First-principles data

Crystal  Space group  Functional  Remark  Formation enthalpy [eV per atom]
AsCl5Cs2  I4mm  PBEsol  -  -1.5
Nb2Si6Ti  C222  r2SCAN+SOC  -  -0.5
Cl6CsInK2  R3  LDA  -  -1.9
NbW2  Cmmm  PET-OMat-S (machine-learned potential)  -  0.0
Au2BaP6Si4Sr  Pm  r²SCAN  -  -0.5
N6Nb4TaTi  P-6m2  r²SCAN  -  -1.4
Pb4SSeTe4  P2/m  r²SCAN  doubtful: it includes the strain energy of another functional's geometry  -0.3
CoCu3Ni2Sn6  R-3  SOGGA  -  -0.2